First-principles data

Task: estimate the rev-vdW-DF2 result for the EtCp-covered Ru(0001) surface (1.3 ligands/nm²) with one O adatom added (1.59 nm² cell) (remark: this method missed its lab check on clean surfaces; the clean surface's cell may differ in width).
Answer: change in adsorption energy from the clean surface (positive if weaker) -0.04 eV